First-principles data

an interstitial C defect in the near-interface region of a SiO2/4H-SiC(11-20) stack (0.9 Å into the amorphous SiO2 from interface 1, bonded to 1 C + 2 Si at charge +2, bonded to 1 C + 2 Si at charge -2, Fermi level at the VBM of 4H-SiC, against graphite) was studied in r²SCAN (remark: one site in one model; its depth differs with its charge; not checked against measurements), where its formation energy (charge +2) equals 3.83 eV. Within r2SCAN with HSE06 band edges, an interstitial cobalt atom in tetragonal zirconia in P42/nmc (remark: a lower state may be missing; such peaks were too low in GaN) is found to have an emission peak if radiative (hole capture at charge +1) of 2.21 eV. Within HSE06 + transition-state theory with r2SCAN prefactors, interstitial H in amorphous In-Ga-Zn oxide (In:Ga:Zn = 1:4:1) (174-atom sample no. 5) (remark: a learned potential made the glass; the activation energy is too high, to judge by measurements) is found to have an activation energy of the defect's diffusivity (charge +1, 100 to 400 °C) of 1.56 eV and a log10 of the diffusivity's Arrhenius prefactor in cm²/s (charge +1, 100 to 400 °C) of -0.6. Within r2SCAN+rVV10, an adatom of Pd on free-standing monolayer 2H-MoTe2 (remark: not checked against measurements) is found to have a formation energy when neutral (from fcc Pd) of 1.54 eV.